Simulation summary

Formula  Symmetry  Case  Theory  Main component V_zz of the oxygen EFG tensor [10²¹ V/m²]  Field-gradient asymmetry (V_xx − V_yy)/V_zz at the O nucleus  ¹⁷O QCC [MHz]  Highest ¹⁷O NQR frequency [MHz]
lithium cobalt oxide Li7Co3O10  C2/m  element: O  r2SCAN+U  -11.68  0.48  7.23  2.08